Simulation summary

r2SCAN+U, with Eu²⁺ and U = 5 eV run on LiEuCl3 [Pnma] finished: position of the lowest empty 4f level by r2SCAN+U = 11.7 eV, position of the highest filled 4f level by r2SCAN+U = 1.2 eV
r2SCAN+rVV10 run on Rb2LiAgCl6 [I4/mmm] finished: net magnetic moment = 0.00 μB/atom
DFT-r2SCAN run on RhCuGe [Pnma] finished: net magnetic moment = 0.00 μB/atom
r2SCANh run on Lu2Bi2O5Br2 [P-4m2] finished: net magnetic moment = 0.00 μB/atom
r2SCAN+rVV10 run on Tl3InBr6 [P2_1/c] finished: density = 6.03 g/cm³, energy above competing phases = 22 meV/atom, cohesive energy = 2.83 eV/atom
r2SCAN+rVV10 run on Ca2P2S6 [P21/c] finished: density = 2.56 g/cm³, energy above competing phases = -139 meV/atom, cohesive energy = 4.26 eV/atom
r2SCAN+U run on Sr4CoO5 [P21/m] finished: calculated least direct gap = 2.56 eV
r2SCAN+rVV10 run on PbMnCl6 [R-3m] finished: net magnetic moment = 0.00 μB/atom
DFT-r2SCAN run on U2OsC3 [Immm] finished: density = 14.20 g/cm³, cohesive energy = 7.21 eV/atom, states at Fermi level = 0.476 per eV per atom
DFT-r2SCAN run on YMn2GeC [Cmcm] finished: density = 6.26 g/cm³, energy above competing phases = 33 meV/atom, cohesive energy = 4.87 eV/atom, states at Fermi level = 0.46 per eV per atom
DFT-r2SCAN run on wolframite-type MgMoO4 finished: density = 4.69 g/cm³, energy above competing phases = 6 meV/atom, cohesive energy = 5.60 eV/atom
DFT-r2SCAN run on Pa6Ni16Si7 [Fm-3m] finished: formation energy = -0.60 eV/atom